CrNb6 (space group C2/m) / optB86b-vdW / electronic DOS in a window of about ±0.2 eV centered on the Fermi energy: 1.274 states/eV per atom
WNbCSi (space group Pmm2) / DFT-r2SCAN / electronic DOS in a window of about ±0.2 eV centered on the Fermi energy: 0.446 states/eV per atom / mean magnitude of the group velocity on the Fermi surface: 3.969 10⁵ m/s / free-carrier plasma energy averaged over all directions: 4.386 eV / orientationally averaged ρλ figure of merit: 14.09 10⁻¹⁶ Ω m²